At the RPBE on rescaled rev-vdW-DF2 geometries level, Si in place of one Rh atom 0.2 Å below the Al/Rh-terminated RhAl(110) surface (remark: the same calculation in rev-vdW-DF2 missed its lab check on pure metals) shows a substitutional energy of Si at the Rh site (μ_Si and μ_Rh from the pure solids) of 1.65 eV and a segregation energy relative to the equivalent site 4.3 Å below the surface (negative if this site is favored) of -1.72 eV.